Calculated properties

At the GGA-PBE level, ZrNbCN (space group No. 99) shows a cell parameter a of 3.220 angstrom, a lattice parameter c of 18.18 angstrom, a density of 7.407 g/cm3, an average distance from each atom to its closest neighbor of 2.248 angstrom, a minimum distance from N to its nearest neighbors of 2.233 angstrom and a longest N–X distance (X = first-shell neighbor) of 2.333 angstrom.